We ran r2SCAN meta-GGA on orthorhombic FrUSbO6 [Imma] and found that its formation energy from the elements is -2.48 eV/atom.
When MoCrB2 [I-4m2] is calculated with r2SCAN meta-GGA, the formation energy from the elements is -0.46 eV/atom.
When orthorhombic Ca2AuGeSi2 [Fmmm] is calculated with r2SCAN meta-GGA, the formation energy from the elements is -0.68 eV/atom.
We ran r2SCAN+rVV10 on triclinic C12H19Cl2N3OPd [P-1] and found that its formation energy from the elements is -0.21 eV/atom.
When rhombohedral La2ScAl3 [R-3m] is calculated with r2SCAN meta-GGA, the formation energy from the elements is -0.46 eV/atom.
We ran r2SCAN meta-GGA on tetragonal Fe6CoGe [P4/mmm] and found that its formation energy from the elements is -0.07 eV/atom.
We ran r2SCAN+rVV10 on triclinic SrAg2PuCl8 [P-1] and found that its formation energy from the elements is -1.80 eV/atom.
When tetragonal K2CrI4 [I4/mmm] is calculated with r2SCAN+U+rVV10, the formation energy from the elements is -1.15 eV/atom.
When Mg2Ti5C3 [R-3m] is calculated with r2SCAN meta-GGA, the formation energy from the elements is -0.65 eV/atom.
We ran r2SCAN meta-GGA on tetragonal Sr2Pd4Ga3Sn [P-4m2] and found that its formation energy from the elements is -0.74 eV/atom.
We ran r2SCAN meta-GGA on tetragonal V2Co2Ir2ZnAl [P-4m2] and found that its formation energy from the elements is -0.50 eV/atom.
We ran r2SCAN meta-GGA on tetragonal Mg2Rh2Si [P4/mbm] and found that its formation energy from the elements is -0.69 eV/atom.
When Cs2AgU3S8 [Cm] is calculated with r2SCAN+rVV10, the formation energy from the elements is -1.52 eV/atom.
We ran r2SCAN+U on SrFe2F6 [C2/m] and found that its formation energy from the elements is -3.07 eV/atom.
We ran r2SCAN meta-GGA on Cr2NiIr2 [C2/m] and found that its formation energy from the elements is -0.09 eV/atom.
We ran r2SCAN meta-GGA on K2MnRh2S6 [C2/m] and found that its formation energy from the elements is -0.94 eV/atom.
We ran r2SCAN+rVV10 on triclinic C20H22AuF6N2O6Sb [P-1] and found that its formation energy from the elements is -0.49 eV/atom.
We ran r2SCAN+rVV10 on Rb2SnBr2Cl4 [I4/mmm] and found that its formation energy from the elements is -1.68 eV/atom.
We ran r2SCAN meta-GGA on monoclinic Sc4Pd5Pt [C2/m] and found that its formation energy from the elements is -0.96 eV/atom.
When Mg5Pd2Ag [Pbam] is calculated with r2SCAN meta-GGA, the formation energy from the elements is -0.41 eV/atom.
We ran r2SCAN meta-GGA on monoclinic Ta2Ni7 [C2/m] and found that its formation energy from the elements is -0.29 eV/atom.
We ran r2SCAN meta-GGA on rhombohedral Mn4Co8Ga3As [R-3m] and found that its formation energy from the elements is -0.24 eV/atom.
When K3Pa4O12 [Im-3m] is calculated with r2SCAN meta-GGA, the formation energy from the elements is -3.30 eV/atom.
When monoclinic Ba2Ag5BiS6 [C2/m] is calculated with r2SCAN meta-GGA, the formation energy from the elements is -0.88 eV/atom.
We ran r2SCAN meta-GGA on hexagonal Mg3Ag5In [P63/mcm] and found that its formation energy from the elements is -0.12 eV/atom.
We ran r2SCAN meta-GGA on monoclinic Na3U2PuN6 [C2/m] and found that its formation energy from the elements is -1.20 eV/atom.
We ran r2SCAN meta-GGA on RhSi4P4 [P1] and found that its formation energy from the elements is -0.35 eV/atom.
We ran r2SCAN meta-GGA on Fe2Co2Ni3 [C2/m] and found that its formation energy from the elements is -0.05 eV/atom.
We ran r2SCAN meta-GGA on Zr5TiPd4 [P4/mmm] and found that its formation energy from the elements is -0.48 eV/atom.
We ran r2SCAN meta-GGA on monoclinic Cu5Au2Zn2 [C2] and found that its formation energy from the elements is -0.08 eV/atom.
We ran r2SCAN meta-GGA on orthorhombic BiP5O14 [Pnma] and found that its formation energy from the elements is -2.17 eV/atom.
When monoclinic Na2PbTcCl8 [P2/m] is calculated with r2SCAN+rVV10, the formation energy from the elements is -1.47 eV/atom.